{"compound": "amorphous Al2O3 with 7.2 OH groups/nm²", "system": "Al atom (bonded to H and 2 C, and to O of the surface) of intact adsorbed AlHMe2, at a coverage of 0.90/nm²", "method": "HSE06 ΔSCF on r²SCAN+rVV10 geometries", "remark": "its lab check passed, but had no case like this; one small patch, and a learned potential made the glass; the surface is metastable, as it has a lower form; a bond of the surface opens", "binding energy offset of the aluminum 2p3/2 photoemission peak from the substrate's own peak [eV]": -1.53}